Calculated properties

Q: What does r2SCAN give for O5Ra3SSr3 (space group Cm)?
A: The direction-averaged optical dielectric constant is 3.954 and the direction-averaged n(0) is 1.988.

Q: What does r2SCAN give for ordered TlBr0.6I0.4 (space group C2/m)?
A: The direction-averaged optical dielectric constant is 4.767 and the direction-averaged n(0) is 2.183.

Q: What does LDA give for KLi2S2SbSe2 (space group Fmm2)?
A: The direction-averaged optical dielectric constant is 5.043 and the direction-averaged n(0) is 2.246.

Task: estimate the HLE16 result for Dion–Jacobson phase CsNb3O10Sr2.
Answer: direction-averaged optical dielectric constant 4.358, direction-averaged n(0) 2.088 and birefringence (ne − no) -0.251